Simulation summary

Task: estimate the LDA (VWN) result for ZrTi2N3 (I4/mmm, #139) (-1% biaxial strain in the (001) plane).
Answer: average DOS within approximately ±0.2 eV of the Fermi level 0.377 states/eV per atom

Task: estimate the RPBE result for SnSi4C3Ge2 (P3m1) (at 2.5 GPa).
Answer: average DOS within approximately ±0.2 eV of the Fermi level 0.143 states/eV per atom